bare silicon (001) wafer surface, 2×1 reconstructed, reaction Ga (adatom) + Si (top layer) → Ga (top layer) + Si (adatom) (incorporation of an adatom), 2.36 nm² cell; r2SCAN+rVV10 (remark: not checked against measurements); E_incorp (negative if energetically favourable) 0.05 eV
amorphous InGaZnO4, Ga atom (bonded to 4 O; 3.33 Å from the defect) at interstitial H (charge -1; as H on metal; nearest metals Zn at 1.6 Å, Ga at 1.8 Å, Ga at 2.7 Å, In at 3.1 Å and Ga at 3.3 Å); LAK on r2SCAN geometries (remark: such values missed their lab check; a learned potential made the glass; usually not the lowest form at this charge); C_Q (e²qQ/h) of ⁷¹Ga 7.1 MHz